First-principles data

At the r2SCAN ΔSCF on r2SCAN+rVV10 geometries level, a Si atom (in C8H21N2Si; bonded to H and 2 N, and to O of the surface) of reacted SiH2(NEt2)2 (split into C8H21N2Si (on O) and H (on Mo)) on Mo(110)-(2×1)-O (θ = 1/2, 3-fold hollow sites) (surface concentration Γ = 0.55 nm⁻²) (remark: its lab check passed, but had no case like this; other products may be lower) shows a Si 2p3/2 core-level binding energy (CLBE, Fermi-level reference, aligned to one measured peak) of 101.24 eV.
At the HSE06 ΔSCF on r2SCAN+rVV10 geometries level, a surface Si atom (bonded to 3 Si, and to O of the adsorbate; 2.4 Å below the adsorbate-free surface's top heavy atom) beside reacted MoO2Cl2 (split into Cl2MoO (on O) and O (on Si)) on silicon (111) surface with one OH bonded to every outermost atom (surface concentration Γ = 0.87 nm⁻²) (remark: its lab check passed, but had no case like this; an idealized termination; other products may be lower) shows a BE(Si 2p3/2) relative to E_vac of the surface prior to adsorption (single-line experimental calibration) of 104.58 eV and a Si 2p3/2 BE shift from the substrate signal of 0.79 eV.